{"formula": "amorphous SiO2 with a surface OH concentration of 4.1 per nm²", "case": "reaction O-H* + O-SiCl3* → (O)2SiCl2* + HCl (later ligand exchange; following O-H* + SiCl4 → O-SiCl3* + HCl; the grafted Si is bonded to one O of the surface), periodic surface cell, 1.45 nm²", "xc": "rev-vdW-DF2//r²SCAN+rVV10", "remark": "not checked against measurements; one patch of a glass that a learned potential made", "ΔE_rxn (separated products) [eV]": 0.35, "ΔE_rxn (adsorbed products, before desorption) [eV]": 0.13, "desorption energy of the gaseous product [eV]": 0.22}
{"formula": "conversion of adsorbed MoF5 and adsorbed silicon into adsorbed MoF4 and adsorbed SiF on Mo(110)", "xc": "rev-vdW-DF2", "remark": "this method puts whole depositions too far uphill", "reaction energy with each species adsorbed separately [eV]": -0.85}
{"formula": "the reaction Ru(PF2)2(PF3)* → Ru(PF2)2* + PF3* on Ru(0001)", "xc": "rev-vdW-DF2", "remark": "this method puts whole depositions too far uphill; a ligand is bound by another atom than usual", "reaction energy with each species adsorbed separately [eV]": 0.10}
{"formula": "reaction Ti(N(CH3)2)3(NH2)(Cp)* → Ti(N(CH3)2)2(NH2)(Cp)* + N(CH3)2* on N/Ti-terminated TiN(100)", "xc": "optB88-vdW//rev-vdW-DF2", "remark": "this method puts whole depositions too far uphill", "reaction energy with each species adsorbed separately [eV]": -1.25}